compound, symmetry, functional, remark, effective mass of electrons [m0]
orthorhombic Ta₂AlLaO₈, No. 65, MS1, doubtful, 8.80
tetragonal Zn₄SSe₂Te, No. 115, HISS+SOC, -, 0.15
SrSF, C2/m, SOGGA, -, 1.92
trigonal IrKS₂, No. 164, r2SCAN, -, 0.45
monoclinic AgAsO₃, No. 12, r2SCAN, -, 0.28
monoclinic Pt₂SnHfSe₈, No. 10, r²SCAN+rVV10, -, 0.36
monoclinic Bi₂SSeTe, No. 11, HSE06+D3(BJ), -, 0.16
cubic Hg₃BeS₄, No. 215, HSE12, -, 0.15
orthorhombic SnAg₂S₂Te, No. 36, mBJ, -, 0.18
monoclinic Zn₂SnTl₂Te₄, No. 12, r²SCAN+SOC, doubtful, 0.22
BeO2, Pa-3, r2SCAN, -, 1.74
rhombohedral Al₄InP₅, No. 160, HSEsol, -, 0.32
NaBiSe2, R3m, WC, -, 0.16
cubic LuBa₂AsO₆, No. 225, LDA, -, 0.38
orthorhombic H₅NBr₂, No. 44, GLLB-SC, -, 0.43
tetragonal CaBa₂SbBr₂Cl, No. 123, r²SCAN+SOC, -, 0.45